According to LAK on r2SCAN geometries, an O atom (bonded to 2 In and 2 Zn; 3.34 Å from the defect) at interstitial H (charge +1; as a hydroxyl; nearest metals Zn at 2.4 Å, In at 2.7 Å, In at 2.7 Å, In at 2.8 Å and Zn at 2.9 Å) in amorphous mixed oxide of indium, gallium and zinc in the atomic proportions 2:1:2 (remark: such values missed their lab check; a learned potential made the glass) has a ¹⁷O C_Q of 2.16 MHz.
According to r2SCAN+rVV10//rev-vdW-DF2, the elementary step OC(O)CHC(O)O* + * → OC(O)CC(O)O* + H* on Pt(111) (remark: not checked against measurements) has a reaction energy at infinite separation of the adsorbed species of 0.14 eV.
According to optB88-vdW//rev-vdW-DF2, the reaction SiHCl3* → SiHCl2* + Cl* on Si-terminated PtSi(011) (axes b < a < c) precovered with 3.8 CH3 per nm² (1.58 nm² cell) (remark: the same calculation in rev-vdW-DF2 missed its lab check on clean surfaces' barriers; the saddle is mainly another motion than the bond's breaking; the clean surface's value is doubtful; it binds differently on the clean surface) has a ΔETS relative to the clean surface (gas-phase reference for both) of -0.08 eV.
According to DD-r2SCAN, B on Si's site next to Mg on Si's site in 4H-SiC (space group P63mc) (on the quasi-cubic site of Si and the quasi-cubic site of Si, net spin 2 μB at charge +1 and 3 μB at charge 0) (remark: the spin is unsure; a lower electronic state was found; such values missed their lab check) has an emission bandwidth at 0 K for electron capture by a center of charge +1 of 0.51 eV.